Computed values

formula; case; method; remark; energy per atom relative to the bulk metal [eV]; binding energy per atom against free atoms (positive if bound) [eV]; energy to split into adsorbed clusters of 2 and 2 atoms [eV]
4-atom Cu cluster adsorbed on H-passivated Si(100)-2×1, one H bonded to every dimer atom; lowest-lying isomer found, unreacted with the support; r2SCAN+rVV10; "this method missed its lab check; rests on an intact structure that is metastable against reacting with the surface; the flat form isn't level"; 1.35; 2.78; 0.95